DFT results

formula, symmetry, method, remark, formation energy [eV/atom]
orthorhombic HfGa5, "Cmmm, orthorhombic", GGA-PBEsol, -, -0.2
hexagonal NbCoGe, "P6_3mc, hexagonal", GGA-PBEsol, -, -0.5
orthorhombic NaInSeTe, "I2_12_12_1, orthorhombic", SevenNet-0 (machine-learned potential), doubtful: it relaxed to a cell whose proportions differ from the given one's by over 8%, -0.7
monoclinic BaAu2Sb2, "P2_1/m, monoclinic", LDA, -, -0.6
orthorhombic Ca2AgAu5Ga4, "Immm, orthorhombic", r²SCAN, -, -0.5
Zr4AgGa, I422, HSE, -, -0.2
rhombohedral Mg3Rh3In, "R-3m, rhombohedral", MS0, doubtful: it includes the strain energy of another functional's geometry, -0.5
orthorhombic Ba4SSe3, "Pmmm, orthorhombic", r²SCAN, -, -2.4